Calculations on an O atom (bonded to 1 Al at 1.76 Å and 2 Zr at 2.04 to 2.24 Å; 2.0 Å from the defect's centre; 0.6 Å into the amorphous Al2O3 from the interface) at an O vacancy (charge +2; 2.0 Å into the amorphous Al2O3 from the interface) in a stack of amorphous ZrO2 on amorphous Al2O3 with PBEsol ΔSCF on HSE06 geometries (remark: atoms' shifts narrowly missed their lab check; one small model of the interface; includes a wider rearrangement of the stack) yield an O 1s core-level shift (CLS) referenced to the same atom in the defect-free cell of 0.10 eV, an O 1s initial-state shift referenced to the same atom without the defect of 0.16 eV and a screening part of the defect-induced O 1s core-level shift (same atom, with vs. without the defect) of -0.06 eV.
Calculations on an O atom (in C3H9O5Si; bonded to 2 O) of the adsorbed product of the step O-SiMe(OMe)2* + O3 → O-Si(OMe)2(OOOMe)* (earlier: SiMe(OMe)3 binds at O-H and loses OMe as MeOH) on silanol-terminated SiO2 (α-cristobalite, (101) face) with 4.9 single ≡Si–OH sites per nm² (0.61 nm⁻² coverage) with r2SCAN ΔSCF on r2SCAN+rVV10 geometries (remark: not checked against measurements; the product may have lower forms; less sure, as electrons probably drifted into a level that the hole pulls down) yield a core-level O 1s binding-energy shift relative to O bonded to 2 O in gaseous O3 of -6.57 eV and a final-state effect on the O 1s binding-energy shift with respect to O bonded to 2 O in gaseous O3 of -2.23 eV.